Computed values

HSE06 without dispersion (on r2SCAN+rVV10's structures) gives monoclinic Bi2TeS5 [P2_1/m] (scheme: MBD-FI, parts: layers) an exfoliation energy in HSE06 without a dispersion term of 11.6 meV/Å².

r2SCAN+rVV10 gives S in an interstitial position (S_i) in tetragonal bismuth indium telluride BiIn4Te3 [I4/mmm] a volume that one added S atom takes up of 40.0 Å³ and a change of the cell's net moment with one S atom added of 0.00 μB.

r2SCAN predicts that orthorhombic Ta9Nb18SiB36 [Imm2] (nonmagnetic calculation) has a volume of 11 Å³/atom.

the study of doping limits (r2SCAN+rVV10, against HSE06's band edges) predicts that rhombohedral ScGeTe3 [R-3] has a p-type doping limit above the valence-band top of 0.04 eV.